Simulation summary

## gas-phase reaction SiH2(NHtBu)2 → SiH(NHtBu) + tBuNH2
ωB97M-V//PBE0-D3(BJ) results
remark: not checked against measurements
reaction enthalpy at 298 K: 207.4 kJ/mol
Gibbs energy of reaction at 298 K and 1 bar: 154 kJ/mol
Gibbs energy of reaction at 500 K and 1 bar: 115 kJ/mol
Gibbs energy of reaction at 700 K and 1 bar: 77 kJ/mol

## gas-phase formation of Al(SiCl3)F2 and HF from AlF3 and SiHCl3 by silylation
PBE0-D3(BJ)//ωB97X-D3(BJ) results
remark: not checked against measurements
reaction enthalpy at 298 K: 154.0 kJ/mol

## metathesis reaction Si(OCH3)4 + SiH2Cl2 → SiCl(OCH3)3 + SiH2ClOCH3 in the gas phase
PW6B95-D3(BJ)//ωB97X-D3(BJ) results
remark: not checked against measurements
reaction enthalpy at 298 K: -5.2 kJ/mol

## abstraction MoOCl4(g) + CH3(g) → MoOCl3(g) + CH3Cl(g)
CCSD(T)//ωB97X-D3(BJ) results
remark: the same calculation in ωB97M-V missed its lab check on transition metals' reaction enthalpies
reaction enthalpy at 298 K: -149.9 kJ/mol

## gas-phase reaction ZnCl(OtBu) → ZnCl(OH) + Me2C=CH2
r2SCAN-D4//PBE0-D3(BJ) results
remark: not checked against measurements
reaction enthalpy at 298 K: 63.6 kJ/mol

## metathesis reaction NbI5 + Zn(C2H5)2 → Nb(C2H5)I4 + Zn(C2H5)I in the gas phase
PW6B95-D3(BJ)//ωB97X-D3(BJ) results
remark: not checked against measurements
reaction enthalpy at 298 K: -65.2 kJ/mol

## gas-phase reaction CH3NC(CH3)NCO → CH3C(N)NCO + CH3
ωB97M-V//PBE0-D3(BJ) results
remark: not checked against measurements
reaction enthalpy at 298 K: 333.5 kJ/mol

## gas-phase reaction Zr(iPr)(OMe)3 → ZrH(OMe)3 + propene
r2SCAN-D4//PBE0-D3(BJ) results
remark: not checked against measurements
reaction enthalpy at 298 K: 107.0 kJ/mol

## gas-phase reaction HfBr4 + H2O → HfBr3(OH) + HBr
CCSD(T)//PBE0-D3(BJ) results
remark: not checked against measurements
reaction enthalpy at 298 K: 7.2 kJ/mol

## metathesis reaction InF3 + AlH(CH3)2 → InHF2 + Al(CH3)2F in the gas phase
ωB97M-V//ωB97X-D3(BJ) results
remark: not checked against measurements
reaction enthalpy at 298 K: -182.3 kJ/mol
Gibbs energy of reaction at 100 °C and 1 bar: -184.8 kJ/mol
Gibbs energy of reaction at 200 °C and 1 bar: -185.7 kJ/mol
Gibbs energy of reaction at 300 °C and 1 bar: -186.6 kJ/mol
Gibbs energy of reaction at 400 °C and 1 bar: -187.5 kJ/mol

## gas-phase oxidative addition of Si2H6 to Co(CO)3 to form Co(SiH3)2(CO)3
PW6B95-D3(BJ)//ωB97X-D3(BJ) results
remark: the same calculation in ωB97M-V missed its lab check on transition metals' reaction enthalpies; the bond is only partly broken in the product
reaction enthalpy at 298 K: -64.5 kJ/mol

## the gas-phase reaction Ge(iBu)4 → GeH(iBu)3 + Me2C=CH2
r2SCAN-D4//PBE0-D3(BJ) results
remark: not checked against measurements
reaction enthalpy at 298 K: 96.5 kJ/mol

## the gas-phase reaction Zn(NEtMe)2 → Zn(NHMe)(NEtMe) + C2H4
PBE0-D3(BJ) results
remark: not checked against measurements
reaction enthalpy at 298 K: 96.9 kJ/mol
reaction entropy at 298 K and 1 bar: 174 J/(mol K)

## gas-phase reaction MoO2Br2 + Si(OOH)(OSiH3)3 → MoO(OOSi(OSiH3)3)(OH)Br2, second reactant: a molecular model of a hydroperoxide; surface modeled: silica
PW6B95-D3(BJ)//ωB97X-D3(BJ) results
remark: not checked against measurements; the new group bends back onto the metal, which a surface may not allow
reaction enthalpy at 298 K: -32.3 kJ/mol

## the gas-phase reaction cyclo[C(CH2CH3)CH2CH2CH2CH] → cyclo[C(CH2CH3)CH2CH2CHCH] + H
r2SCAN+rVV10//PBE0-D3(BJ) results
remark: not checked against measurements
reaction enthalpy at 298 K: 322.8 kJ/mol

## gas-phase reaction SeH(nPr) → SeH2 + propene
ωB97M(2)//PBE0-D3(BJ) results
remark: not checked against measurements
reaction enthalpy at 298 K: 78.4 kJ/mol

## gas-phase reaction Ru(cymene) + Si(OH)(NH2)3 → RuH(OSi(NH2)3)(cymene), second reactant: a molecular model of a silanol on nitride; surface modeled: silicon nitride; cymene: p-cymene
ωB97M-V//ωB97X-D3(BJ) (ωB97X-V for some structures) results
remark: not checked against measurements
reaction enthalpy at 298 K: -163.7 kJ/mol
Gibbs energy of reaction at 100 °C and 1 bar: -83.0 kJ/mol
Gibbs energy of reaction at 200 °C and 1 bar: -60.2 kJ/mol
Gibbs energy of reaction at 300 °C and 1 bar: -37.2 kJ/mol
Gibbs energy of reaction at 400 °C and 1 bar: -14.3 kJ/mol

## gas-phase silylation RhCp(CO)2 + SiH4 → Rh(SiH3)(CO)2 + CpH
PBE0-D3(BJ)//ωB97X-D3(BJ) results
remark: not checked against measurements
reaction enthalpy at 298 K: 122.0 kJ/mol

## gas-phase reaction BH2(OiPr) → BH + iPrOH
r2SCAN-D4//PBE0-D3(BJ) results
remark: not checked against measurements; the program warned about an electronic state
reaction enthalpy at 298 K: 521.9 kJ/mol

## homogeneous gas reaction SiH4 + O → SiH3 + OH (abstraction by O)
PBE0-D3(BJ)//ωB97X-D3(BJ) results
reaction enthalpy at 298 K: -56.6 kJ/mol

## gas-phase reaction MoOF4 → MoOF3 + F
rev-vdW-DF2//PBE0-D3(BJ) results
reaction enthalpy at 298 K: 494.5 kJ/mol

## gas-phase reaction Al(CH3CH(CH3)O)(CH3)2 + cyclo[NHSiH2NHSiH2] → Al(cyclo[NSiH2NHSiH2])(CH3)2 + CH3CH(CH3)OH, second reactant: a molecular model of a silazane ring of two Si; surface modeled: silicon nitride
CCSD(T)//ωB97X-D3(BJ) results
remark: not checked against measurements; a structure keeps a stray imaginary mode
reaction enthalpy at 298 K: 22.1 kJ/mol

## metathesis reaction TaI5 + AlCl3 → TaClI4 + AlCl2I in the gas phase
CCSD(T)//ωB97X-D3(BJ) results
remark: not checked against measurements
reaction enthalpy at 298 K: 1.9 kJ/mol

## gas-phase reaction GaH2(nPr) → GaH + C3H8
ωB97M(2)//PBE0-D3(BJ) results
remark: not checked against measurements
reaction enthalpy at 298 K: 46.2 kJ/mol